Simulation summary

Formula, Space group, System, Method, Remark, Result, experiment
Ba3Fe2SnO9, P-3m1, -, PBEsol+SOC, -, "largest spin moment on one atom 3.159 μB; largest orbital moment on one atom, in size 0.016 μB", -
Cs3VTe4, I-43m, -, vdW-DF3-opt2, -, volume 44.9 Å³/atom, -
PbP2O6, P-31m, at p = 7.5 GPa, PBEsol, -, lowest optical phonon at the zone centre (negative if imaginary) 108.0 cm⁻¹; mean electronic relative permittivity 4.064; long-wavelength refractive index (mean over directions) 2.016; birefringence (extraordinary less ordinary index) 0.091, PbP2O6 (amorphous) at ambient pressure: refractive index = 1.772 (at 546.1 nm)
CuBSSe, Cc, biaxially strained by -0.8% in the (100) plane, LDA, -, computed band gap 1.32 eV, -
AgAuCu4, C2/m, -, r2SCAN, -, lattice constant a 11.51 Å; lattice constant b 3.678 Å; lattice constant c 7.668 Å; density 11.44 g/cm³; mean distance to the nearest neighbour 2.598 Å; β of the conventional cell 90.03 °, -
LaZrPt2Ge2, P-3m1, -, LDA, -, density of states within about 0.2 eV of the Fermi level 0.502 states/eV per atom, -
BaMnSb2, P4/nmm, at the lattice parameters of SrMnSb2, HSE06, -, computed band gap 0.00 eV, -
C6N6Se3, P21/m, -, rVV10, -, lattice constant a 7.585 Å; lattice constant b 6.248 Å; lattice constant c 10.37 Å; density 2.710 g/cm³; mean distance to the nearest neighbour 1.406 Å; β of the conventional cell 101.4 °, -
InAuAs2, C2/m, biaxially strained by +1.6% in the (001) plane, r2SCAN, -, computed band gap 0.00 eV, -
Pd2CuIn, P4/mmm, biaxially strained by +2% in the (110) plane, r2SCAN, -, volume 15.6 Å³/atom, -
KTlI2, R-3m, at p = 8 GPa, PBEsol, -, volume 31.5 Å³/atom, -
NCl, Fm-3m, -, PET-OMat-S (machine-learned potential), doubtful: it includes the strain energy of another functional's geometry, formation energy 2.25 eV/atom, -